DFT results

Task: estimate the DD-r2SCAN result for a defect pair of an O self-interstitial and a Ti atom occupying a Zr lattice site in monoclinic zirconia (ground-state configuration in each charge state) (remark: the supercell may bias an open shell's anisotropy; not checked against measurements).
Answer: slope of the formation energy with tensile biaxial strain in the (001) plane (charge +1, Fermi level at the valence band top) 114 meV/% and slope of the formation energy with tensile strain under uniaxial stress along [100] (charge +1, Fermi level at the valence band top) -2 meV/%

Q: What does r2SCAN+rVV10 give for a C atom (bonded to 2 H, N and C; C-N 1.46 Å, C-C 1.53 Å; one of 2 alike) of intact adsorbed Hf(NEt2)4 on uncovered (110) face of molybdenum (surface coverage 0.65 nm⁻²)?
A: The shortest bond length C-H is 1.08 Å, the longest bond length C-H is 1.10 Å and the height above the adsorbate-free surface's top heavy atom is 5.7 Å.

Task: estimate the r2SCAN+rVV10 result for Zn4 cluster on Rh(111) (no reaction with the surface) (remark: this method missed its lab check; a larger cell may hold a lower, longer shape; the slab's magnetism may be an artefact).
Answer: energy of the heaped or upright form less the flat-lying form 1.22 eV

Task: estimate the HISS result for a Si vacancy near the interface of nitridated SiO2 with the polar faces of 4H-SiC (1.3 Å into the 4H-SiC from interface 2, the C face, (000-1), of 4H-SiC against nitrided SiO2, at a site bonded to 2 C + 2 N) (remark: one site in one model; the defect moves or rebonds away from this site; includes a wider rearrangement of the stack; not converged with the cell's size; the same calculation in HSE06 missed its lab check).
Answer: transition level above valence band of 4H-SiC (+2/0) 1.84 eV

Q: What does HSE06 give for a defect pair of a Sn atom occupying a Si lattice site and an Al atom occupying a Si lattice site in α-quartz silica (charge +1, spin 1, about C1 symmetry, nucleus: Sn with 4 O at 1.87 to 2.05 Å, part of the defect, 2.05 Å from the atom with the most spin) (remark: HSE06, which gave the structure, may spread the hole too far; the isotropic part lacks core polarization)?
A: The isotropic ¹¹⁹Sn hyperfine coupling a is 82.8 MHz and the axial ¹¹⁹Sn hyperfine coupling b (A∥ = a + 2b) is 4.54 MHz.

Task: estimate the DD-PBE0 on r2SCAN geometries result for interstitial Pt in a-SiN:H with 20 at.% H (q = +2, midgap Fermi level, mean over the most stable site in each supercell) (remark: not checked against measurements; the glass is a bond-switching model; the glass settled further in some cells; charge or spin leaves the guest in some cells; this method may prefer other sites).
Answer: solution energy (against a free Pt atom) -1.63 eV

Q: What does r2SCAN give for an In atom (bonded to 4 O and 1 H; to 5 O without the defect; 1.87 Å from the defect) at interstitial H (charge -1; as H on metal; nearest metals In at 1.8 Å, In at 1.9 Å, In at 2.7 Å, In at 3.0 Å and Zn at 3.2 Å) in a-In–Ga–Zn–O with cation ratio In:Ga:Zn = 3:2:1 (remark: not checked against measurements; a learned potential made the glass; usually not the lowest form at this charge; without the cell's charged background, about 0.2 eV higher per unit of positive charge; with the core hole its sign may differ)?
A: The initial-state In 1s binding-energy shift (relative to its element's mean in the defect-free film) is 0.28 eV and the initial-state In 1s binding-energy shift (relative to the same atom without the defect) is 0.45 eV.

Q: What does harmonic transition-state theory on rev-vdW-DF2 give for the reaction Sc(Me-amd)3* → Sc(CH3NC(CH3)NCH2)(Me-amd)2* + H* on Al/Sc-terminated Al3Sc(111) precovered with 15.3 Al per nm² (2.03 nm² cell, Me-amd: N,N'-dimethylacetamidinate) (remark: this method missed its lab check on clean surfaces' barriers; the surface itself rearranges; the layer rearranges into a higher form than its reference, and a lower one may exist; may be too fast, as any rise to the separated fragments isn't counted)?
A: The log10 of the forward rate constant in s⁻¹ (200 °C) is -3.0, the log10 of the forward rate constant in s⁻¹ (300 °C) is -0.3, the log10 of the forward rate constant in s⁻¹ (400 °C) is 1.6 and the log10 of the reaction probability per collision from the gas (300 °C) is 0.0.

Task: estimate the HSE06 on r2SCAN geometries result for a Zn atom (bonded to 4 O; 3.09 Å from the defect) at an O vacancy (charge +2; the missing O was bonded to 2 In and 2 Zn; nearest metals Zn at 2.1 Å, In at 2.2 Å, In at 2.6 Å, Zn at 2.8 Å and Zn at 3.1 Å) in a-In–Ga–Zn–O with cation ratio In:Ga:Zn = 5:1:6 (remark: such values missed their lab check; a learned potential made the glass).
Answer: quadrupole coupling C_Q of ⁶⁷Zn 12.9 MHz

Q: What does r2SCAN+rVV10 give for the reaction Si-O + CH3OH → Si-OCH3 + H-O of one molecule with one Si-O bond in amorphous-phase HfSiO4 (single 1.6 Å bond picked for low TS energy, attacked Si 4-fold coordinated by O, leaving O 2-fold coordinated by Si, bond angle at that O 130°) (remark: a learned potential made the glass; the molecule splits at another bond first; the attacked bond doesn't fully break)?
A: The zero-point correction to the reaction energy (from the free gas and the empty glass) is 0.11 eV.

Q: What does PBEsol give for AlTi2C [P6_3/mmc] (MAX phase, relaxed shear along [1-100] on (0001)) (remark: not checked against measurements)?
A: The engineering shear strain at the peak stress is 11.1 %.

Q: What does r2SCAN+rVV10 give for wurtzite Al0.67Sc0.33N with Zn on 2.08% of the cation sites and Si on 2.08% of the cation sites (stress-free, one quasi-random Al30Sc16SiZnN48 cell, uniform polarization reversal through the layered hexagonal structure) (remark: not checked against measurements)?
A: The switching barrier is 87.0 meV per formula unit, the energy of the reversed state relative to the start, with the dopants left in place is 7.7 meV per formula unit and the spontaneous polarization (half the charge switched along c) is 111.4 μC/cm².